DFT results

Crystal	Symmetry	System	Method	Mean Fermi velocity [×10⁵ m/s]
sodium thallide (NaTl)	Cmcm	DFT structure at the r2SCAN level, a axis longest and c shortest	LAK	7.77